First-principles data

* I41/a BaMoO4(001)/I41/amd BaCu2O2(001): r2SCAN+rVV10 interfacial work of separation 0.940 J m⁻², minimum distance across the interface d_min 1.88 Å, interface dipole potential 0.466 eV
* P63/mmc BN(0001) on Fd-3m Ge(110), fit 3: r2SCAN+rVV10 interfacial work of separation 0.259 J m⁻², minimum distance across the interface d_min 3.39 Å, interface dipole potential -0.311 eV
* Fm-3m Ir(100)/Fm-3m Cu(100): r2SCAN+rVV10 interfacial work of separation 4.38 J m⁻², minimum distance across the interface d_min 2.41 Å, work function difference (Ir minus Cu) 1.11 eV
* Pm-3m BaSnO3(100)/Pm-3m UO3(100): r2SCAN+rVV10 interfacial work of separation 1.40 J m⁻², minimum distance across the interface d_min 2.20 Å, interface dipole potential -3.40 eV
* Pnma LaGaO3(110) on R-3c LaAlO3(0001), fit 3: r2SCAN+rVV10 interfacial work of separation 3.93 J m⁻², minimum distance across the interface d_min 1.87 Å, interface dipole potential -0.230 eV
* P63/mmc Hf(10-11)/Pm-3m BaSnO3(110): r2SCAN+rVV10 (remark: this method failed a lab check: work of separation) interfacial work of separation 4.45 J m⁻²
* Pnma Co2Si(001)/P63mc AlN(11-20): r2SCAN+rVV10 (remark: this method failed a lab check: work of separation) interfacial work of separation 2.18 J m⁻²
* Nb(110) on TaN-ended Ta2N(10−11) (ε-Fe2N structure): r2SCAN+rVV10 interfacial work of separation 3.59 J m⁻², adhesion work (no more than twice the surface energy of the metal) 3.59 J m⁻², Young's contact angle 63.3 °, equilibrium interfacial distance d0 1.79 Å